First-principles data

formula & space group & case & method & remark & heat of formation [eV per atom] & expt. \\
\hline
zinc-blende CrSe & - & - & LDA & doubtful: it includes the strain energy of another functional's geometry & 0.05 & - \\
Ga$_{3}$B$_{3}$N$_{5}$As & P3m1 & - & rev-vdW-DF2 & - & 0.24 & - \\
PtNi$_{3}$ & Cmmm & - & PBE & doubtful: it includes the strain energy of another functional's geometry & -0.02 & - \\
AlGaP2S8 & C2 & - & r2SCAN & - & -0.57 & - \\
In$_{2}$GeGa$_{2}$Te$_{5}$ & R3m & - & PBEsol & - & -0.21 & - \\
BaS & P6$_{3}$/mmc & initialized in the wurtzite phase & PET-OMAD-S (machine-learned potential) & - & -1.99 & BaS (Fm-3m): formation enthalpy = -464 kJ/mol (298 K) \\
Sr2IrO4 & I4/mmm & - & PBEsol & doubtful: it includes the strain energy of another functional's geometry & -2.01 & - \\
TiPtSi$_{2}$ & Pmmm & - & SCAN & doubtful: it includes the strain energy of another functional's geometry & -0.65 & - \\
Ga$_{2}$In$_{3}$N$_{4}$As & Imm2 & - & LDA & - & -0.37 & - \\
TaNbSe$_{5}$ & Pm & - & PET-OMAD-S (machine-learned potential) & - & -0.43 & - \\
GaAl$_{2}$ & P$\bar{3}$m1 & - & PBEsol & - & 0.00 & - \\
AuMnSb & I$\bar{4}$m2 & - & SevenNet-0 (machine-learned potential) & doubtful & -0.01 & - \\
CoGaAl & F$\bar{4}$3m & - & SevenNet-l3i5 (machine-learned potential) & - & -0.29 & - \\
WZrSi$_{2}$O$_{8}$ & Pm & - & r2SCAN & doubtful: it includes the strain energy of another functional's geometry & -2.71 & - \\
BaCaRu2O6 & P4/mmm & - & PBE & - & -1.72 & - \\
Ir$_{2}$NiSi$_{6}$ & Immm & - & r2SCAN & doubtful: it includes the strain energy of another functional's geometry & -0.49 & - \\